Task: estimate the GAM result for a neutral Ni antisite on the Ir site (8-fold site) in Al4NiPtIr2 [P4mm, #99] (32-atom supercell, elemental reference states).
Answer: formation energy 0.68 eV

Q: What does SevenNet-l3i5 (machine-learned potential) give for a neutral Se vacancy (next to 3 Ba and 3 Ca) in Ca3BaSe4 [P6_3/mmc, #194] (48-atom supercell, elemental reference states)?
A: The formation energy is 3.28 eV.

Q: What does PBEsol give for a neutral La vacancy (site 4 of 5) in La14InSn [P4/mmm] (32-atom cell, from the pure elements)?
A: The formation energy is 1.59 eV.

Q: What does r2SCAN give for a neutral Mo vacancy (6-fold site) in ZrMoN2 [P31m] (36-atom cell, from the pure elements)?
A: The formation energy is 3.88 eV.

Task: estimate the r2SCAN+rVV10 result for a neutral Al antisite on the Ru site (next to 8 Al, 1 Co and 5 Ru) in Al5Cu2CoRu2 [P4mm, #99] (40-atom supercell, elemental reference states).
Answer: formation energy 0.39 eV

Task: estimate the PBEsol result for a neutral Ga vacancy in SrPtGa [P-6m2] (24-atom cell, from the pure elements) (remark: doubtful).
Answer: formation energy 1.57 eV

Q: What does PET-OMat-S (machine-learned potential) give for a neutral native N interstitial in Rh2LaSrN2 [P-4m2, #115] (24-atom supercell, elemental reference states)?
A: The formation energy is 1.20 eV.

Task: estimate the vdW-DF-cx result for a neutral Pd vacancy (site 3 of 3) in Pd3RhCa4 [P4/mmm, #123] (32-atom supercell, elemental reference states) (remark: doubtful: it includes the strain energy of another functional's geometry).
Answer: formation energy 0.99 eV